[RPBE] Ga at the [1-210](10-12) STGB in hcp Ru (tilt axis [1-210], boundary plane (10-12)), Γ = 1/0.69 atoms/nm² (remark: the same calculation in r2SCAN missed its lab check): segregation energy from a substitutional site in bulk Ru (negative if bound) (most stable site) = -0.56 eV